Computed values

[PBEsol on HSE06 bands with spin–orbit coupling] MgZn₂O₃ (I4̄m2), P = 15 GPa: orientation-averaged electron mobility at 300 K = 168.1 cm² V⁻¹ s⁻¹, μ_e in the basal plane at 300 K = 171.4 cm² V⁻¹ s⁻¹, c-axis electron mobility at 300 K = 161.4 cm² V⁻¹ s⁻¹
[PBEsol on HSE06 bands with spin–orbit coupling] InAlPAs (Pmm2), (010)-plane biaxial strain: -2.4%: orientation-averaged electron mobility at 300 K = 452.2 cm² V⁻¹ s⁻¹, directionally averaged electron mobility in the plane of the applied strain at T = 300 K = 503.6 cm² V⁻¹ s⁻¹, out-of-plane electron mobility at 300 K under in-plane strain = 349.4 cm² V⁻¹ s⁻¹, isotropically averaged hole mobility (T = 300 K) = 333.2 cm² V⁻¹ s⁻¹, hole mobility at 300 K averaged over directions in the strained plane = 467.2 cm² V⁻¹ s⁻¹, hole mobility μ_h normal to the plane of strain at 300 K = 65.16 cm² V⁻¹ s⁻¹
[PBEsol on HSE06 bands with spin–orbit coupling] TiPdGe (F4̄3m): orientation-averaged electron mobility at 300 K = 104.5 cm² V⁻¹ s⁻¹, isotropically averaged hole mobility (T = 300 K) = 69.71 cm² V⁻¹ s⁻¹
[PBEsol on HSE06 bands with spin–orbit coupling] MgCdZn₂O₄ (I4̄m2), (001)-plane biaxial strain: +1%: orientation-averaged electron mobility at 300 K = 166.9 cm² V⁻¹ s⁻¹, directionally averaged electron mobility in the plane of the applied strain at T = 300 K = 169.7 cm² V⁻¹ s⁻¹, out-of-plane electron mobility at 300 K under in-plane strain = 161.3 cm² V⁻¹ s⁻¹